DFT results

formula; symmetry; system; theory; result
tetragonal barium chromium antimonide (BaCr2Sb2); I4/mmm; -; r²SCAN+rVV10; "ρ 6.06 g/cm3; formation energy with respect to competing phases 49 meV atom⁻¹; cohesive energy E_c 3.57 eV per atom; total DOS at the Fermi energy 0.52 per eV per atom"
trigonal potassium tantalum vanadium oxide (KTaV2O8); P-3m1; NSP calculation; r2SCAN meta-GGA; cell volume per atom 16.3 Å3/atom
orthorhombic cesium metaphosphate (CsPO3); P212121; -; r²SCAN+rVV10; calculated energy band gap 6.15 eV
monoclinic Pb2CdO2Br2; C2/m; -; r²SCAN+rVV10; total magnetic moment per atom 0.00 μB/atom